Calculated properties

Calculations on MgZnO2 [C2/m] (+1% uniaxial strain along [010]) with r2SCAN+D3(BJ)-ATM yield a volume of 9.5 Å³ per atom.